Simulation summary

The (101) surface plane of NaGeSi2As3 [#62] was studied in r²SCAN+rVV10, where its γ_surf equals 0.24 J m-2. Ba4PtO6 [#167] was studied in r²SCAN, where its shear modulus G equals 39 GPa and its elastic modulus equals 102 GPa. Within HSE, WSi2N4 [#194] is found to have a mean atomic volume of 10.9 Å^3/atom. Within r²SCAN, a neutral Y vacancy in YRh3Be [#221] (Y-rich) is found to have a defect formation enthalpy ΔH_f of 2.37 eV. InBrF2 [#74] was studied in G0W0 with spin-orbit coupling, where its computed E_g equals 3.10 eV. La2SnSb2Te3 [P4/nmm] was studied in r²SCAN+rVV10, where its formation energy equals -1.19 eV/atom. Within r²SCAN, AuHg [#221] is found to have a magnetization M of 0.00 μB per atom. Within r²SCAN, V2W9Sn [#139] is found to have a formation energy of -0.03 eV/atom. Within r²SCAN+rVV10, TiNb2S6 [#156] is found to have a mean atomic volume of 19.5 Å^3/atom. MgCd2Te3 [#9] was studied in r²SCAN+rVV10, where its B_0 equals 41 GPa. Cs2ZnTe2 [#132] was studied in r²SCAN+rVV10, where its B_0 equals 16 GPa. Co2RhPt [P2/m] was studied in r²SCAN, where its highest magnetic moment on any atom equals 2.21 μ_B, its magnetic polarization J equals 1.23 T, its magnitude of the spin polarization at the Fermi level equals 45 % and its energy gain of the FM state over the most stable alternative spin configuration equals 61 meV per magnetic atom.